First-principles data

[r²SCAN-D4/SMD//B3LYP-D4] reaction SiF3-SiH2PH2 + HF2⁻ in water that cleaves the Si-Si bond (cluster model of P-doped silicon), explicit solvation by 3 further H2O, 1 mol dm⁻³ etchant, by an associative mechanism (remark: this method missed its lab check): Gibbs energy of the first intermediate relative to the separated reactants (adduct, 25 °C) = -20.3 kJ/mol, Gibbs energy of the second transition state relative to the separated reactants (Si-F forms and H transfer, 25 °C) = -1.3 kJ/mol, Gibbs energy of the second intermediate relative to the separated reactants (adduct, 25 °C) = -13.5 kJ/mol, Gibbs energy of the third transition state relative to the separated reactants (Si-Si breaks, 25 °C) = 28.4 kJ/mol, Gibbs energy of the third intermediate relative to the separated reactants (with the bond broken and a new group on the center, 25 °C) = 12.3 kJ/mol, Gibbs energy of the product complex relative to the separated reactants (25 °C) = -149.7 kJ/mol
[ωB97M-V/SMD//B3LYP-D4] aqueous-phase Si–N bond breaking by H3PO4 in silicon nitride modeled by the SiF3-NH2 cluster, explicit solvation by 3 further H2O, 1 mol dm⁻³ etchant, by an associative mechanism (remark: this method missed its lab check): Gibbs energy of the first intermediate relative to the separated reactants (adduct, 25 °C) = 15.1 kJ/mol
[LC-ωPBE-D3(BJ)/SMD//B3LYP-D4] aqueous cleavage of the In-O bond of In(OH)2(H2O)-OZn(OH)(H2O)2 (a cluster model of an oxide of In, Ga, Zn or Sn, such as IGZO or ITO) by F⁻, 3 extra explicit H2O, [etchant] = 1 M, incoming ligand coordinates to the metal first (remark: this method missed its lab check; includes the metal's uptake of water; the metal may hold too few waters; forms with a further bridge, which can be much lower, were left out): Gibbs energy of the first intermediate relative to the separated reactants (with the bond whole and a new group other than water on the metal, 25 °C) = -1.1 kJ/mol, Gibbs energy of the second transition state relative to the separated reactants (2 H transfers, 25 °C) = 26.7 kJ/mol, Gibbs energy of the second intermediate relative to the separated reactants (with the bond whole and a new group other than water on the metal, 25 °C) = 23.9 kJ/mol, Gibbs energy of the third transition state relative to the separated reactants (In-O breaks, 25 °C) = 29.6 kJ/mol
[ωB97M-V/C-PCM//B3LYP-D4] HF-mediated Ge–O cleavage of Ge(OH)3-OSiH3 in water (cluster model for the oxide of SiGe), 1 extra explicit H2O, 1 M etchant, associative mechanism (remark: this method missed its lab check; a structure keeps a stray imaginary mode): Gibbs energy of the first intermediate relative to the separated reactants (adduct, 25 °C) = 4.6 kJ/mol
[r²SCAN-D4/SMD//B3LYP-D4] the aqueous cleavage of the Si-O bond of Si(OSiH3)2(OH)-OSiH3 (a cluster model of SiO2) by HF with H3PO4, 3 further explicit waters, etchant at 1 mol/L, its parts already together, associative path (remark: this method missed its lab check): Gibbs energy of the first intermediate relative to the separated reactants (adduct, 25 °C) = 30.0 kJ/mol
[LC-ωPBE-D3(BJ)/SMD//B3LYP-D4] Si-C bond cleavage of the SiF3-C6H5 cluster by F⁻ in aqueous solution (pristine or plasma-exposed low-k film model), explicit solvation by 3 further H2O, 1 mol dm⁻³ etchant, by an associative mechanism (remark: this method missed its lab check): Gibbs energy of the first intermediate relative to the separated reactants (adduct, 25 °C) = -13.9 kJ/mol, Gibbs energy of the second transition state relative to the separated reactants (Si-O forms, 25 °C) = 10.1 kJ/mol, Gibbs energy of the second intermediate relative to the separated reactants (adduct, 25 °C) = 2.7 kJ/mol, Gibbs energy of the third transition state relative to the separated reactants (Si-C breaks and H transfer, 25 °C) = 105.5 kJ/mol, Gibbs energy of the product complex relative to the separated reactants (25 °C) = -108.6 kJ/mol
[r²SCAN-D4/SMD//B3LYP-D4] aqueous oxidation of the Si-H bond in SiF3-H by H2O2 with NH3, extra explicit H2O: 3, etchant: 1 M and preassociated, oxidation: multistep (remark: this method missed its lab check): Gibbs energy of the first intermediate relative to the separated reactants (adduct, 25 °C) = -23.3 kJ/mol, Gibbs energy of the second transition state relative to the separated reactants (Si-O forms, 25 °C) = -9.0 kJ/mol, Gibbs energy of the second intermediate relative to the separated reactants (adduct, 25 °C) = -17.1 kJ/mol, Gibbs energy of the third transition state relative to the separated reactants (H-O forms, Si-H breaks, O-O breaks and H transfer, 25 °C) = -1.9 kJ/mol, Gibbs energy of the product complex relative to the separated reactants (25 °C) = -484.1 kJ/mol
[ωB97M-V/SMD//B3LYP-D4] the aqueous cleavage of the Si-N bond of Si(NH2)3-NH2 (a cluster model of silicon nitride) by acid hydrolysis with H3O⁺, 4 further explicit waters, etchant at 1 mol/L, associative path (remark: this method missed its lab check; a structure keeps a stray imaginary mode): Gibbs energy of the first intermediate relative to the separated reactants (adduct, 25 °C) = -29.3 kJ/mol
[ωB97M-V/C-PCM//B3LYP-D4] aqueous-phase scission of the silicon–germanium bond in SiF3-Ge(SiH3)3 (a molecular model for SiGe) by the OH⁻ ion, explicit solvation by 3 further H2O, 1 mol dm⁻³ etchant, by an associative mechanism (remark: this method missed its lab check): Gibbs energy of the first intermediate relative to the separated reactants (adduct, 25 °C) = -79.8 kJ/mol, Gibbs energy of the second transition state relative to the separated reactants (Si-Ge breaks, 25 °C) = -57.5 kJ/mol, Gibbs energy of the second intermediate relative to the separated reactants (with the bond broken and a new group on the center, 25 °C) = -71.7 kJ/mol, Gibbs energy of the third transition state relative to the separated reactants (Si-O forms, 25 °C) = -62.8 kJ/mol, Gibbs energy of the third intermediate relative to the separated reactants (with the bond broken and a new group on the center, 25 °C) = -71.0 kJ/mol, Gibbs energy of the fourth intermediate relative to the separated reactants (with the bond broken and a new group on the center, 25 °C) = -60.3 kJ/mol